Simulation summary

the gas-phase protolysis SiH4 + HI → SiH3I + H2
functional: PW6B95-D3(BJ)//ωB97X-D3(BJ)
remark: the same calculation in ωB97M-V missed its lab check on activation energies
enthalpy of the singlet transition state relative to the separated reactants at 298 K: 148.6 kJ/mol

gaseous aniline⁺, doublet, cation of: aniline
functional: ωB97X-D3(BJ)
Hirshfeld charge summed over the atoms of the NH₂ moiety: 0.35 e
Hirshfeld charge q of the C atom without C–H bonds: 0.12 e
minimum Hirshfeld group charge q(CH): 0.09 e
highest q_Hirshfeld among the CH groups: 0.15 e
Hirshfeld spin population on the NH₂ group: 0.30
Hirshfeld spin population ρs of the C center without bonds to H: 0.12

4H-SiC (space group P6₃mc, #186), hafnium atom occupying a carbon lattice site, 4H, C(h) site, q = +2, Hf off-site in an interstitial-vacancy-like geometry
functional: DFT-HSE06
remark: from a small supercell, whose images affect the defect strongly
on-site IFC of Hf (softest axis): 25.5 eV/Å²
Hf self-force constant in the principal direction of intermediate stiffness: 35.8 eV/Å²
on-site spring constant k_max of hafnium in the direction of greatest stiffness: 40.7 eV/Å²

bare Mo(110) slab, MoCl5 adsorbed on a full inhibitor layer of ethanethiol (bound by EtSH → C2H5S* + ½ H2; 5.9 per nm²), less one molecule per cell,, supercell area 1.54 nm², p_gas = 10 Pa
functional: transition-state theory on optB88-vdW//r2SCAN+rVV10
remark: not checked against measurements; the inhibitors move aside, over an unknown barrier; with estimated vibrations
lg θeq for molecular adsorption at 400 °C, with no reactions considered: 0.0